La5Pb4 (space group Pnma), (100) surface / r2SCAN+rVV10 / work function φ: 2.82 eV
Ga1 O2 Pb1(01-18) (space group R-3m, #166) / DFT-r2SCAN / work function φ: 3.49 eV
La2 Sb1 Sn1(0 1 0) (space group Cmcm, #63) / DFT-PBEsol / work function φ: 3.87 eV
CaLu2Co9 (space group R-3m), (01-15) surface / DFT-r2SCAN / work function φ: 3.41 eV
Ta4NiB (space group P4/nbm), (221) surface, no spin / DFT-r2SCAN / work function φ: 4.14 eV
In2 Li1 Rh1(2 1 0) (space group Fm-3m, #225) / DFT-r2SCAN / work function φ: 3.81 eV
C15 MgCu2(2 1 1) / DFT-r2SCAN / work function φ: 4.05 eV
TiO (space group Fm-3m), (100) surface / DFT-r2SCAN / work function φ: 1.88 eV; vs experimental value: TiO (phase not stated): work function = 4.7 eV (photoemission spectroscopy)
C1 V2(01-11) (space group P-3m1, #164) / r2SCAN+rVV10 / work function φ: 4.78 eV
Ce2 Ni1 Rh3(21-31) (space group R-3m, #166) / DFT-r2SCAN / work function φ: 3.17 eV
Hf2CuSi4 (space group Cmcm), (021) surface / DFT-r2SCAN / work function φ: 4.64 eV
N6 Zr5(0 2 1) (space group C2/m, #12) / DFT (LDA) / work function φ: 3.23 eV
Ag6 Au1 Sn1(0 1 0) (space group Pmm2, #25) / r2SCAN+rVV10 / work function φ: 4.50 eV
Pd2 Pr1 Si2(1 1 6) (space group I4/mmm, #139) / DFT-r2SCAN / work function φ: 3.84 eV
In5 Pb1(0 1 0) (space group Cmmm, #65) / DFT-r2SCAN / work function φ: 4.09 eV
Nd3Te2 (space group Pnma), (001) surface / DFT-r2SCAN / work function φ: 3.08 eV
Cu1 Ga2 Zr1(2 2 1) (space group P4/mmm, #123) / DFT-r2SCAN / work function φ: 3.95 eV
NiCu3 (space group Pm-3m), (221) surface, no spin / DFT-r2SCAN / work function φ: 4.64 eV
Tb10In3Sb3 (space group P-62m), (10-10) surface / r2SCAN+rVV10 / work function φ: 4.12 eV
Ti1 Zn4 Zr3(1 1 0) (space group P4/mmm, #123) / DFT-r2SCAN / work function φ: 4.13 eV
Ta2NiAs (space group P21/m), (100) surface, no spin / DFT-r2SCAN / work function φ: 4.37 eV
Ge1 Hf1 Nb1(1 1 2) (space group I4/mmm, #139) / DFT-PBEsol / work function φ: 4.38 eV
CaAl2P2 (space group P63/mmc), (10-10) surface / DFT-r2SCAN / work function φ: 3.57 eV
Mn5Ga6 (space group C2/m), (110) surface / DFT-r2SCAN / work function φ: 4.24 eV
cubic Laves phase YIr2(1 1 1) / r2SCAN+rVV10 / work function φ: 3.12 eV
Cu1 In1 Ti2(1 0 2) (space group P4/mmm, #123) / r2SCAN+rVV10 / work function φ: 4.23 eV
B4 Ti1 V2(0 0 1) (space group Immm, #71) / DFT-r2SCAN / work function φ: 3.83 eV
Nb2 Ta5 W5(3 1 -3) (space group C2/m, #12) / DFT-r2SCAN / work function φ: 4.75 eV
Hf2Fe3Si (space group P63/mmc), (10-10) surface / DFT-r2SCAN / work function φ: 4.05 eV
Sc1 W2(1 0 0) (space group Fd-3m, #227) / DFT-r2SCAN / work function φ: 3.77 eV
Nb1 Si1 Y1(0 0 1) (space group P4/nmm, #129) / r2SCAN+rVV10 / work function φ: 2.50 eV
Bi2 Pt3 Sn1(0 1 0) (space group Cmcm, #63) / r2SCAN+rVV10 / work function φ: 4.39 eV